crystal  functional  remark  energy of formation from CH4(g), SiH4(g), HCl(g) and H2(g) [eV]
SiClCH2CHCH2 on Ni-terminated delta-Ni2Si(100) (axes b < a < c)  optB88-vdW//rev-vdW-DF2  the same calculation in rev-vdW-DF2 missed its lab check  0.17